the cleavage of the Si-N bond in Si(NH2)(OH)2-N(SiH3)2 (Si3N4 cluster model) by aqueous F⁻ in the presence of NH4⁺ (extra explicit H2O: 3, etchant: 1 mol/L, preassociated, mechanism: associative) was studied in PBE0-D3(BJ)/SMD//B3LYP-D4 (remark: this method missed its lab check), where its ΔG of the reactant complex vs. separated reactants (25 °C) equals 12.3 kJ/mol, its G(TS1) − G(separated reactants) for Si–F bond formation with H transfer at 25 °C equals 47.3 kJ/mol, its G(first intermediate, adduct) − G(separated reactants) at 25 °C equals 3.1 kJ/mol, its free energy of the second transition state (Si–O bond formation and hydrogen transfer) with respect to the isolated reactants at 25 °C equals 47.4 kJ/mol, its ΔG of the second intermediate vs. separated reactants (adduct, 25 °C) equals 21.1 kJ/mol and its ΔG‡ for H transfer via TS3 measured from the separated reactants at 25 °C equals 37.0 kJ/mol.
Br on Si's site in diamond cubic Si (space group Fd-3m) (charge +2, 1 unpaired electron, no free-carrier scattering) was studied in PBEsol (partly with r2SCAN force constants) + T-matrix and Boltzmann transport (remark: the same calculation in r2SCAN missed its lab check on dopants that give free carriers; leaves out scattering by the defect's spin or reorientation; rough, as it's largely extrapolated to long waves; from a small supercell, whose images affect the defect strongly), where its lattice thermal conductivity at room temperature for a defect concentration of 1 × 10²¹ cm⁻³ equals 18.4 W/(m·K).